DFT results

- the reaction RuO(acac)* → Ru(acac)* + O* on Ru(10-11), acac: acetylacetonate: harmonic transition-state theory on optB88-vdW//rev-vdW-DF2 (remark: the same calculation in rev-vdW-DF2 missed its lab check on barriers; close to its periodic image, so may depend on the cell's size) log10 of the backward rate constant in s⁻¹ (300 °C, per site at unit coverages) 7.3
- bare h-La<sub>2</sub>O<sub>3</sub>(0001), Cl atom (in Cl3Hf; bonded to Hf) of the adsorbed product of the step HfCl4 → HfCl3* + Cl*, adsorption density 0.83 nm⁻²: r2SCAN on r2SCAN+rVV10 geometries (remark: the product may have lower forms; a little less sure, as it converged slowly) Bader charge of Cl (with the core hole, counting its charge) 0.09 e, adsorbate's gain of Bader electrons with the core hole (which overstates the charge transfer) 0.26